- wurtzite aluminium nitride, As<sub>Al</sub> center, charge -2, As relaxed off the site, no free-carrier scattering, 1e20 defects/cm³, averaged over directions: PBEsol (partly with r2SCAN force constants) + T-matrix and Boltzmann transport (remark: the same calculation in r2SCAN missed its lab check on dopants that give free carriers; the defect's scattering is probably a little low; from a small supercell, whose images affect the defect strongly) 200 K lattice thermal conductivity 107 W/(m·K), 400 K lattice thermal conductivity 69.3 W/(m·K), 600 K lattice thermal conductivity 53.7 W/(m·K)
- aqueous reaction SiF<sub>2</sub>NH(SiH<sub>2</sub>NH)<sub>2</sub> (ring cluster model of silicon nitride) + H<sub>3</sub>O⁺ with acid hydrolysis of the Si–N bond at SiF<sub>2</sub>-NH, 3 further explicit waters, etchant at 1 mol/L, associative path: PBE0-D3(BJ)/SMD//B3LYP-D4 (remark: this method missed its lab check; in ωB97M-V/SMD it lies below a neighboring minimum, so is no barrier from that side) ΔG of TS2 vs. separated reactants (H transfer, 25 °C) 47.7 kJ mol⁻¹, TS4 Gibbs energy ΔG referenced to the separate reactants at 25 °C (transfer of hydrogen) 18.8 kJ mol⁻¹, Gibbs energy of the sixth transition state relative to the separated reactants (2 H transfers, 25 °C) -1.1 kJ/mol
- aqueous reaction of water with the SiO<sub>2</sub> model cluster Si(OH)<sub>3</sub>-OSi(OH)<sub>3</sub> that breaks the Si–O bond, 4 further explicit waters, in pure water, associative path: PBE0-D3(BJ)/SMD//B3LYP-D4 (remark: this method missed its lab check) ΔG of the reactant complex vs. separated reactants (25 °C) -5.5 kJ mol⁻¹, Gibbs free energy of the intermediate (adduct) relative to the separated reactants at 25 °C 73.4 kJ mol⁻¹, ΔG<sub>PC</sub> relative to isolated reactants (T = 25 °C) 13.2 kJ mol⁻¹
- the gas-phase ion-pair formation e⁻ + Nb(NtBu)(NEt2)3 → Nb(NtBu)(NEt2)2⁻ + NEt2⁺ (rearranged) + e⁻: r2SCAN-D4//ωB97X-D3(BJ) (remark: not checked against measurements) thermochemical threshold at 0 K 8.25 eV
- otherwise H-passivated (110) surface of Si, band of the antisymmetric deformation of SiH3 bonded to Ge (2 modes per cell) at the reacting site after the step SiH4(g) → SiH3* + H* (at two bonded surface atoms (bare Ge and bare Ge)), 1.3 nm² cell: rev-vdW-DF2 (remark: the product may have lower forms) intensity-weighted centroid of the harmonic frequencies 905 cm-1
- near-interface oxygen vacancy in a-Al<sub>2</sub>O<sub>3</sub>/a-In<sub>3</sub>GaZn<sub>2</sub>O<sub>8</sub>, 6.8 Å into the amorphous In3GaZn2O8 from interface 1, at a site bonded to 1 Ga + 1 In + 2 Zn: r2SCAN (remark: one site in one model; shallow levels aren't counted; includes a wider rearrangement of the stack; a lower structure may be missing) lowest-formation-energy charge state across the whole amorphous In<sub>3</sub>GaZn<sub>2</sub>O<sub>8</sub> band gap 2 e
- amorphous In-Ga oxide (In:Ga = 3:1), O atom (neighbours In at 2.03 Å (which has 5 O), In at 2.10 Å (6 O), In at 2.10 Å (6 O)), defect-free, quenched sample 4, 1 eV broadening, energy scale calibrated to ZnO's measured peak: r2SCAN with half a core hole (remark: such values missed their lab check; a learned potential made the glass) photon energy at which the O K-edge absorption cross section first reaches 0.25 Mb 531.48 eV, centre of gravity of the oxygen K-edge X-ray absorption spectrum over 528–548 eV 538.22 eV, E<sub>peak</sub> (O K-edge XAS, peak 1 of 2) 533.0 eV, O K-edge XAS peak position (peak 2 of 2) 538.0 eV
- 4H-SiC(0001) surface functionalized with one OH at each top-layer Si site, N atom (in C8H25HfN4; bonded to H, 2 C and Hf; donating 2 H bonds to O) of reacted Hf(NMe2)4 (turned into C8H25HfN4 (with H from the slab, on O)), coverage 1.02 per nm²: PBEsol ΔSCF on r2SCAN+rVV10 geometries (remark: not checked against measurements; an idealized termination; other products may be lower) N 1s binding energy minus that of N bonded to 2 C and one Hf in Hf(NMe2)4 gas 1.87 eV
- free pair of neutral helium and germanium atoms, lowest electronic state found, positive if the Ge end is positive: scalar-relativistic r2SCAN dipole at 2.2 Å internuclear separation -0.38 D, dipole at 2.4 Å internuclear separation -0.25 D
- amorphous In-Ga-Zn oxide (In:Ga:Zn = 1:3:6), Zn atom (bonded to 4 O and 1 H; to 4 O without the defect; 1.71 Å from the defect) at interstitial H (charge -1; as H on metal; nearest metals Zn at 1.6 Å, Zn at 1.7 Å, Ga at 2.3 Å, Zn at 2.8 Å and In at 3.1 Å): HSE06 on r2SCAN geometries (remark: such values missed their lab check; a learned potential made the glass; usually not the lowest form at this charge) ⁶⁷Zn NQCC (C_Q) -19.9 MHz
- gas-phase dissociation cod⁺ → C8H11 (SMILES [CH]1/C=C\CC/C=C\C1) + H⁺, parent molecule: 1,5-cyclooctadiene: ωB97M-V//ωB97X-D3(BJ) (remark: not checked against measurements) ΔE of dissociation at 0 K 8.53 eV
- pristine TiN(100), reaction MoOCl4 → MoOCl3* + Cl* at a full inhibitor layer of bis(dimethylamino)dimethylsilane (bound by SiMe2(NMe2)2 → SiC4H12N* + C2H6N*; 1.1 per nm²), 1.78 nm² cell, gas at 10 Pa: transition-state theory on optB88-vdW//r2SCAN+rVV10 (remark: not checked against measurements; with estimated vibrations) Arrhenius activation energy for reaction from the adsorbed state (400 °C) 0.86 eV, base-10 logarithm of the unimolecular rate constant from the adsorbed state in s⁻¹ at 400 °C 6.7, lg(k<sub>rev</sub>/s⁻¹), T = 400 °C 12.6, log10(r<sub>fwd</sub> / s⁻¹) per site at 400 °C, reverse reaction neglected 4.1
- amorphous In-Ga-Zn oxide (In:Ga:Zn = 2:1:2), In atom (neighbours O at 1.97, 2.04, 2.13 and 2.17 Å; nearest metal In at 3.16 Å; 2.5 Å from the defect) at an O vacancy (charge +1; the missing O was bonded to 1 In and 3 Zn; nearest metals Zn at 1.6 Å, Zn at 1.9 Å, In at 2.5 Å, Zn at 3.2 Å and Zn at 3.5 Å): r2SCAN (remark: a learned potential made the glass; this form is never the stable one in HSE06) s-channel spin population in the atom's projector augmented-wave sphere 0.006 electrons, atomic p spin population (PAW sphere) 0.008 electrons, d component of the site-projected spin magnetisation (PAW sphere) 0.005 electrons
- gas-phase reaction SiH3I → SiHI + H2: r2SCAN+rVV10//PBE0-D3(BJ) (remark: not checked against measurements) enthalpy of reaction at 298 K 198.5 kJ mol⁻¹
- AlH(CH3)2Cl adsorbed on Al-terminated γ-TiAl(110): rev-vdW-DF2 (remark: a bond is so stretched that an adsorbate may be little more than its pieces; some starts fell apart, so it may be short-lived) shortest Al(adsorbate)–Al(surface) bond length 2.76 Å, nearest-neighbour Al_ads–Ti_surf distance 2.79 Å, nearest-neighbour C_ads–Al_surf distance 2.20 Å, nearest-neighbour H_ads–Ti_surf distance 1.86 Å, longest intra-adsorbate Al-C bond length 2.19 Å, adsorbate Al–Cl bond length 2.20 Å
- AlMe3 adsorbed on fluorinated hexagonal La2O3(0001), with 15.0 F per nm², coverage 0.83 per nm², intact: rev-vdW-DF2//r2SCAN+rVV10 (remark: not checked against measurements; one of several forms of this termination; the surface is metastable, as it has a lower form) E(adsorbate/surface) − E(surface) − ½E(Al2Me6) -0.70 eV
- hydroxylated α-Al2O3(0001), with 15.3 bridging OH per nm², ordered monolayer of the aminosilane C15H35NSi (O-H* + R-SiMe2(NMe2) → O-SiMe2R* + HNMe2, R = undecyl), 2.56 molecules per nm², 2 per cell: BEEF-vdW on rev-vdW-DF2 geometries (remark: not checked against measurements) SAM formation energy per molecule vs the unfunctionalized surface and gas-phase precursor (negative if exothermic) -0.71 eV
- B3-type Al<sub>0.75</sub>Sc<sub>0.25</sub>N with La at 16.7% cation-site occupancy, stress-free, one quasi-random Al28Sc12La8N48 cell: LDA (remark: not checked against measurements) unit-cell edge length a 4.625 Å
- acid dissociation C<sub>2</sub>H<sub>9</sub>N<sub>2</sub>⁺ ⇌ C<sub>2</sub>H<sub>8</sub>N<sub>2</sub> + H⁺ in water, ligand, in any protonation state: ethylenediamine: PBE0-D3(BJ)/SMD//B3LYP-D4 with no outer waters and a literature proton hydration energy (remark: the same calculation in ωB97M-V/SMD missed its lab check; the method's mean absolute error on like measurements is 3.8 log units) pKa value at 25 °C 11.1
- α-cristobalite SiO<sub>2</sub>(101) slab with single (Q3) silanols at a coverage of 4.9 nm⁻², C atom (in a molecule with no bond to the surface; bonded to 2 H, C and P) of intact adsorbed BuPO3H2, coverage 0.61 per nm²: r2SCAN on r2SCAN+rVV10 geometries initial-state Bader charge of C (no core hole) -0.61 e, final-state Bader charge of C, including the core-hole charge -1.41 e, extra electrons in the adsorbate's Bader volumes with the core hole relative to the ground state (overestimate of charge transfer) 0.07
- gaseous ScEtCl2, name: dichloro(ethyl)scandium: binary-encounter-Bethe (BEB) theory on Hartree-Fock orbitals with an ωB97M-V threshold (remark: not checked against measurements; Hartree-Fock's electronic state may differ from DFT's) total electron-impact ionization cross section Q<sub>ion</sub>(10 eV) 0.0850 Å², total electron-impact ionization cross section Q<sub>ion</sub>(12 eV) 0.380 Å², total electron-impact ionization cross section Q<sub>ion</sub>(15 eV) 2.10 Å², total electron-impact ionization cross section Q<sub>ion</sub>(20 eV) 5.70 Å², total electron-impact ionization cross section Q<sub>ion</sub>(30 eV) 10.5 Å², total electron-impact ionization cross section Q<sub>ion</sub>(50 eV) 14.2 Å²
- gas-phase dissociative ionization e⁻ + (SiMeCl2)2 → CH3SiCl2SiCl2CH2⁺ (rearranged) + H + 2 e⁻, parent molecule: 1,1,2,2-tetrachloro-1,2-dimethyldisilane: B2GP-PLYP-D3(BJ)//ωB97X-D3(BJ) (remark: not checked against measurements) thermochemical threshold at 0 K 10.05 eV
- hydrogenated a-Si containing 10 atomic percent hydrogen (represented by H<sub>12</sub>Si<sub>108</sub>), reaction Si-Si + HF → Si-F + H-Si of one molecule with one Si-Si bond, at one 2.45 Å bond picked for a low transition state, with the attacked Si bonded to 4 Si, and the leaving Si to 4 Si at angles of 102°, 114° and 118° to the bond: transition-state theory on r2SCAN+rVV10 (remark: not checked against measurements; a learned potential made the glass; other bonds change too; some cells of the glass have a lower form; may be several orders of magnitude too high; the highest of 4 saddles; a higher saddle may lie on the way; no tunnelling or back reaction) reaction rate per bond at 25 °C in equilibrium with a gas reservoir at 1 bar (log10 of the value in s⁻¹) -2.0
- HfO<sub>2</sub> in the polar orthorhombic Pca2_1 structure with Y replacing 6.25% and Si replacing 3.12% of the cations, charge-balanced by vacancies on 1.56% of the O sites, stress-free, one quasi-random Hf29Y2SiO63 cell: r2SCAN+rVV10 effective coordination number around O 3.2, average bond distance of O to its bonded neighbors 2.099 Å